Simulation summary

compound & space group & method & result \\
\hline
La$_{2}$CuMnS$_{5}$ & Cmc2$_{1}$, orthorhombic & DFT-r2SCAN & density of states at the Fermi energy 0.35 per eV per atom \\
Ba$_{3}$Rh$_{2}$Zn & P2$_{1}$/c, monoclinic & DFT-r2SCAN & density of states at the Fermi energy 0.33 per eV per atom \\
CoCuSb & P4/nmm & DFT-r2SCAN & abs. cross section per particle volume (small sphere in water, 400–700 nm) 14 μm²/μm³; abs. cross section per particle volume (small sphere in water, 700–1350 nm) 6.9 μm²/μm³ \\
W$_{2}$NiIr$_{9}$ & P4/mmm, tetragonal & DFT-r2SCAN & ⟨q$_{Bader}$⟩(W) 1.38 e; ⟨q$_{Bader}$⟩(Ni) 0.39 e; ⟨q$_{Bader}$⟩(Ir) -0.35 e \\